Zn₆S₅Se (No. 21) by r2SCAN meta-GGA -> shear modulus (Hill average) 34.70 GPa, Young's modulus (Hill average) 90.38 GPa, Poisson's ratio (Hill average) 0.302, longitudinal speed of sound in a polycrystal 5.302 km/s, transverse speed of sound in a polycrystal 2.823 km/s, elastic Debye temperature 345.5 K